First-principles data

formula & symmetry & theory & maximum magnetic moment on an individual atom [μB] & μ_0M_s [T] & magnitude of the spin polarisation of the Fermi-level density of states [%] & min(E$_{non}$-FM) − E$_{FM}$ [meV per magnetic atom] \\
\hline
Li3EuCu5 & R-3m & r²SCAN & 6.73 & 0.61 & 30 & 0.0 \\